Na2PaPo3 in C2/m was studied in HSE06, where its calculated least direct gap equals 2.05 eV.
CoPSe in Pmn21 was studied in HSE06, where its calculated least direct gap equals 1.75 eV, its calculated band gap with spin-orbit coupling equals 0.59 eV and its calculated least direct gap with spin-orbit coupling equals 1.75 eV.
Ce₂US₆ in Immm was studied in HSE06, where its calculated least direct gap equals 1.37 eV.
Within r²SCAN+U, HgFePuO6 in P-31c is found to have a calculated least direct gap of 1.14 eV and a calculated band gap with spin-orbit coupling of 1.04 eV.